{"compound": "the gas-phase dissociative ionization e⁻ + Hf(OMe)4(CO) → Hf(OMe)3(CO) + OCH3⁺ (rearranged) + 2 e⁻", "method": "B2GP-PLYP-D3(BJ)//ωB97X-D3(BJ)", "remark": "not checked against measurements", "thermodynamic threshold energy at 0 K [eV]": 11.73}
{"compound": "dipolar dissociation (DD) channel e⁻ + FeBr(CO)3 → Br⁻ + [Fe(CO)3]⁺ + e⁻ (gas phase)", "method": "r2SCAN-D4//ωB97X-D3(BJ)", "remark": "not checked against measurements; a ground state's spin is unsure", "thermodynamic threshold energy at 0 K [eV]": 7.50}
{"compound": "gas-phase dipolar dissociation e⁻ + W(C6H6) → C6H6⁺ + W⁻ + e⁻", "method": "r2SCAN-D4//ωB97X-D3(BJ)", "remark": "not checked against measurements; a ground state's spin is unsure", "thermodynamic threshold energy at 0 K [eV]": 10.10}
{"compound": "dissociative electron attachment to gas-phase LaOF yielding F⁻ and LaO", "method": "CCSD(T)//ωB97X-D3(BJ)", "remark": "not checked against measurements", "thermodynamic threshold energy at 0 K [eV]": 2.69}
{"compound": "electron ionization of gaseous MgH with loss of a neutral hydrogen atom to leave Mg⁺ + 2e⁻", "method": "PBE0-D3(BJ)//ωB97X-D3(BJ)", "remark": "not checked against measurements", "thermodynamic threshold energy at 0 K [eV]": 8.88}
{"compound": "gas-phase dissociative ionization e⁻ + GaCl2(SMe) → GaCl2⁺ + SMe + 2 e⁻", "method": "PBE0-D3(BJ)//ωB97X-D3(BJ)", "remark": "not checked against measurements", "thermodynamic threshold energy at 0 K [eV]": 11.37}
{"compound": "electron-induced fragmentation of gas-phase VBr into Br⁺, a neutral vanadium atom and 2 outgoing electrons", "method": "PBE0-D3(BJ)//ωB97X-D3(BJ)", "remark": "not checked against measurements; includes a large, rough spin-orbit shift; a ground state's spin is unsure", "thermodynamic threshold energy at 0 K [eV]": 15.84}
{"compound": "gas-phase ion-pair formation e⁻ + AuMe(PMe3) → Au(PMe3)⁺ + CH3⁻ + e⁻", "method": "PBE0-D3(BJ)//ωB97X-D3(BJ)", "remark": "not checked against measurements", "thermodynamic threshold energy at 0 K [eV]": 8.83}
{"compound": "gas-phase ion-pair formation e⁻ + BMe3(NH3) → BMe2(NH3)⁺ + CH3⁻ + e⁻", "method": "ωB97M-V//ωB97X-D3(BJ)", "remark": "not checked against measurements", "thermodynamic threshold energy at 0 K [eV]": 8.60}
{"compound": "dissociative electron attachment to gas-phase SnH3F yielding H⁻ and SnH2F", "method": "CCSD(T)//ωB97X-D3(BJ)", "remark": "not checked against measurements", "thermodynamic threshold energy at 0 K [eV]": 2.49}
{"compound": "gas-phase dissociative electron attachment e⁻ + MoO(OEt) → MoO + OEt⁻", "method": "B2GP-PLYP-D3(BJ)//ωB97X-D3(BJ)", "remark": "not checked against measurements", "thermodynamic threshold energy at 0 K [eV]": 3.05}
{"compound": "the gas-phase dissociative electron attachment e⁻ + Zr(SH) → Zr⁻ + SH", "method": "PBE0-D3(BJ)//ωB97X-D3(BJ)", "remark": "not checked against measurements; a ground state's spin is unsure; an atom's spin-orbit lowering may be too small; the neutral has a lower form", "thermodynamic threshold energy at 0 K [eV]": 3.25}
{"compound": "the gas-phase dissociative ionization e⁻ + CF3SO3H → CF3SO3⁺ (rearranged) + H + 2 e⁻", "system": "parent molecule: trifluoromethanesulfonic acid", "method": "ωB97M-V//ωB97X-D3(BJ)", "remark": "not checked against measurements", "thermodynamic threshold energy at 0 K [eV]": 13.13}
{"compound": "gas-phase dissociative electron attachment e⁻ + Ca(allyl)2 → Ca(allyl) + allyl⁻", "method": "B2GP-PLYP-D3(BJ)//ωB97X-D3(BJ)", "remark": "not checked against measurements", "thermodynamic threshold energy at 0 K [eV]": 2.04}
{"compound": "gas-phase dissociative electron attachment e⁻ + As(tBu) → As + tBu⁻", "method": "r2SCAN-D4//ωB97X-D3(BJ)", "remark": "not checked against measurements", "thermodynamic threshold energy at 0 K [eV]": 2.18}
{"compound": "dipolar dissociation (DD) channel e⁻ + TiClI → I⁻ + [TiCl]⁺ + e⁻ (gas phase)", "method": "B2GP-PLYP-D3(BJ)//ωB97X-D3(BJ)", "remark": "not checked against measurements", "thermodynamic threshold energy at 0 K [eV]": 7.75}